Simulation summary

With optB88-vdW, we obtain for a neutral hafnium-site vacancy (V_Hf) (site 2 of 2) in Hf4InTe8 (space group R-3m, No. 166) (relative to the pure elements, supercell of 26 atoms) (remark: doubtful) an E_form of 3.79 eV.
With HSE06+D3(BJ), we obtain for a neutral antimony-site vacancy (V_Sb) (site 2 of 3) in InSb3S2Te4 (space group P1, No. 1) (relative to the pure elements, supercell of 30 atoms) (remark: doubtful: it includes the strain energy of another functional's geometry) an E_form of 2.08 eV.
With DFT (PBEsol), we obtain for a neutral Pt vacancy (6-fold site) in ThPtAl (space group P31m) (54-atom cell, from the pure elements) an E_form of 4.26 eV.
Calculations on a neutral tellurium antisite on the germanium site (Te_Ge) (site 2 of 3) in SnGe3Te4 (space group Pm, No. 6) (relative to the pure elements, supercell of 32 atoms) with r2SCAN+rVV10 yield an E_form of 0.97 eV.
With r2SCAN meta-GGA, we obtain for a neutral selenium-site vacancy (V_Se) (next to 3 Ba, 1 Pb and 2 Sr) in Ba2SrPbSe4 (space group P2/m, No. 10) (relative to the pure elements, supercell of 32 atoms) an E_form of 4.48 eV.
With r2SCAN meta-GGA, we obtain for a neutral nitrogen-site vacancy (V_N) in SrLa2InN (space group P4/mmm, No. 123) (relative to the pure elements, supercell of 30 atoms) an E_form of 3.47 eV.
With r2SCAN+D3(BJ), we obtain for a neutral sulfur-site vacancy (V_S) (site 3 of 3) in W3MoS3Se5 (space group P3m1, No. 156) (relative to the pure elements, supercell of 36 atoms) an E_form of 3.82 eV.
With BEEF-vdW, we obtain for a neutral tungsten antisite on the copper site (W_Cu) (site 1 of 2) in WPd5Cu4 (space group P4/mmm, No. 123) (relative to the pure elements, supercell of 40 atoms) (remark: doubtful: it includes the strain energy of another functional's geometry) an E_form of 1.23 eV.
Calculations on a neutral iron-site vacancy (V_Fe) (next to 6 Fe and 2 Ti) in TiFe7 (space group Im-3m, No. 229) (32-atom simulation cell, Ti-rich chemical potentials) with r2SCAN+rVV10 (remark: doubtful: it includes the strain energy of another functional's geometry) yield an E_form of 1.77 eV.
Calculations on a neutral oxygen-site vacancy (V_O) (site 2 of 4) in Ag3AsO4 (space group P-1, No. 2) (relative to the pure elements, supercell of 32 atoms) with WC (remark: doubtful: it includes the strain energy of another functional's geometry) yield an E_form of 1.50 eV.
With r2SCAN meta-GGA, we obtain for a neutral tin-site vacancy (V_Sn) (next to 6 Cu and 2 Ni) in AgCuNiSn (space group R-3m, No. 166) (relative to the pure elements, supercell of 32 atoms) (remark: doubtful) an E_form of 0.36 eV.
Calculations on a neutral germanium-site vacancy (V_Ge) in YMn2Ge2 (space group I4/mmm, No. 139) (relative to the pure elements, supercell of 25 atoms) with r2SCAN meta-GGA yield an E_form of 2.36 eV.